Computed values

We ran rev-vdW-DF2 on solid Pd(C7H5O2)2 (C7H5O2 has SMILES O=c1cccccc1[O-]) (molecular crystal, space group P21/c, 4 formula units per primitive cell) (remark: this method missed its lab check on differences between like compounds; melting and decomposition are ignored; this method overstates metal-organics' vapor pressures, on average over tenfold; this functional's sublimation energies depend on the pseudopotentials) and found that its decimal logarithm of the saturated vapour pressure in Pa at 25 °C is -9.3, its decimal logarithm of the saturated vapour pressure in Pa at 225 °C is 1.0, its decimal logarithm of the saturated vapour pressure in Pa at 275 °C is 2.3, its decimal logarithm of the saturated vapour pressure in Pa at 325 °C is 3.5 and its temperature for a sublimation pressure of 1 Torr is 540 K.

When solid Al(C5H7O3)3 (C5H7O3 has SMILES COC(=O)C=C(C)[O-]) (molecular crystal, space group P-1, 2 formula units per primitive cell) is calculated with r2SCAN+rVV10//rev-vdW-DF2 (remark: the same calculation in rev-vdW-DF2 missed its lab check on differences between like compounds; melting and decomposition are ignored), the decimal logarithm of the saturated vapour pressure in Pa at 25 °C is -5.2, the decimal logarithm of the saturated vapour pressure in Pa at 75 °C is -1.5, the decimal logarithm of the saturated vapour pressure in Pa at 125 °C is 1.2 and the decimal logarithm of the saturated vapour pressure in Pa at 175 °C is 3.3.

When solid Gd(C5HMe4)3 (C5HMe4 has SMILES Cc1c(C)c(C)[cH-]c1C) (molecular crystal, space group R-3, 2 formula units per primitive cell, hypothetical packing copied from the Y analogue) is calculated with rev-vdW-DF2 (remark: this method missed its lab check on differences between like compounds; melting and decomposition are ignored; this method overstates metal-organics' vapor pressures, on average over tenfold; this functional's sublimation energies depend on the pseudopotentials), the decimal logarithm of the saturated vapour pressure in Pa at 25 °C is -8.8, the decimal logarithm of the saturated vapour pressure in Pa at 200 °C is 0.8, the decimal logarithm of the saturated vapour pressure in Pa at 250 °C is 2.4, the decimal logarithm of the saturated vapour pressure in Pa at 300 °C is 3.6 and the temperature for a sublimation pressure of 1 Torr is 515 K.

We ran PBE0-D4//rev-vdW-DF2 on solid Al2(C4H11OSi)2(CH2SiMe3)4 (C4H11OSi has SMILES C[Si](C)(C)C[O-], CH2SiMe3 has SMILES C[Si](C)(C)[CH2-]) (molecular crystal, space group P-1, 2 formula units per primitive cell, hypothetical packing copied from the Ga analogue) (remark: the same calculation in rev-vdW-DF2 missed its lab check on differences between like compounds; melting and decomposition are ignored; this method overstates metal-organics' vapor pressures, on average over tenfold) and found that its decimal logarithm of the saturated vapour pressure in Pa at 25 °C is -4.5, its decimal logarithm of the saturated vapour pressure in Pa at 150 °C is 2.9, its decimal logarithm of the saturated vapour pressure in Pa at 200 °C is 4.7, its decimal logarithm of the saturated vapour pressure in Pa at 250 °C is 6.2 and its temperature for a sublimation pressure of 1 Torr is 406 K.

We ran PBE0-D4//rev-vdW-DF2 on solid C4HF10Sb (SMILES FC(F)(F)[C](F)(F)[SbH][C](F)(F)C(F)(F)F) (molecular crystal, space group P21/c, 4 formula units per primitive cell, an ordered model of a disordered crystal) (remark: the same calculation in rev-vdW-DF2 missed its lab check on differences between like compounds; melting and decomposition are ignored) and found that its decimal logarithm of the saturated vapour pressure in Pa at -100 °C is -0.4, its decimal logarithm of the saturated vapour pressure in Pa at -50 °C is 3.3, its decimal logarithm of the saturated vapour pressure in Pa at 0 °C is 5.5, its decimal logarithm of the saturated vapour pressure in Pa at 25 °C is 6.4 and its temperature for a sublimation pressure of 1 Torr is 205 K.

We ran rev-vdW-DF2 on solid C4N4S4Si (SMILES S=C=N[Si](N=C=S)(N=C=S)N=C=S) (molecular crystal, space group I41/a, 8 formula units per primitive cell) (remark: this method missed its lab check on differences between like compounds; melting and decomposition are ignored; a very soft mode may overstate the entropy and pressure; this functional's sublimation energies depend on the pseudopotentials) and found that its decimal logarithm of the saturated vapour pressure in Pa at 25 °C is -0.1, its decimal logarithm of the saturated vapour pressure in Pa at 75 °C is 2.6, its decimal logarithm of the saturated vapour pressure in Pa at 125 °C is 4.6 and its temperature for a sublimation pressure of 1 Torr is 339 K.

When solid Re(Et)O3 (molecular crystal, space group P21/c, 4 formula units per primitive cell) is calculated with r2SCAN+rVV10//rev-vdW-DF2 (remark: the same calculation in rev-vdW-DF2 missed its lab check on differences between like compounds; melting and decomposition are ignored), the decimal logarithm of the saturated vapour pressure in Pa at -50 °C is -3.4, the decimal logarithm of the saturated vapour pressure in Pa at 0 °C is -0.1, the decimal logarithm of the saturated vapour pressure in Pa at 25 °C is 1.1, the decimal logarithm of the saturated vapour pressure in Pa at 50 °C is 2.2 and the temperature for a sublimation pressure of 1 Torr is 322 K.

When solid Ga2(NEt2)2(tBu)2Cl2 (molecular crystal, space group P-1, 1 formula unit per primitive cell) is calculated with r2SCAN+rVV10//rev-vdW-DF2 (remark: the same calculation in rev-vdW-DF2 missed its lab check on differences between like compounds; melting and decomposition are ignored; a very soft mode may overstate the entropy and pressure), the decimal logarithm of the saturated vapour pressure in Pa at 150 °C is 0.0.